Simulation summary

crystal	system	functional	remark	shortest bond length O-Hf [Å]	longest bond length O-Hf [Å]	bond length O-Ti (to the adsorbate) [Å]
bare monoclinic HfO2(-111)	surface O atom (bonded to 2 Hf, and to Ti of the adsorbate; 0.1 Å above the adsorbate-free surface's top heavy atom) beside the adsorbed product of the step Ti(OiPr)4 → Ti(OiPr)3* + OiPr*, coverage 0.76 per nm²	r2SCAN+rVV10	the product may have lower forms	2.10	2.29	1.84